Li4InVO6 (space group Cm, #8) ((001)-plane biaxial strain: -0.5%) was studied in PBEsol, where its maximum first-shell bond length around oxygen equals 1.964 Å and its relative change in the (001) interplanar spacing equals 0.552 %. In2GaAlN4 (space group P3m1, #156) ((0001)-plane biaxial strain: +1.6%) was studied in PBEsol, where its harmonic average of the effective mass of holes over crystal directions equals 0.271 m₀, its E(ε) − E(0) equals 6.009 meV/atom and its average in-plane stress (tensile positive) equals 4.619 GPa.